Simulation summary

## GeSi2(001) (space group No. 53), 11.0 Å film, hydrogen-capped
HSE results
calculated smallest direct gap: 1.629 eV

## Ca2Hf3O8 (space group No. 12)
HSEsol results
calculated smallest direct gap: 5.919 eV

## Zn3S2Te(11-20) (space group No. 156), 7.9 Å film
HISS results
calculated smallest direct gap: 3.166 eV

## MgS (space group P63mc)
r²SCAN results
calculated smallest direct gap: 4.157 eV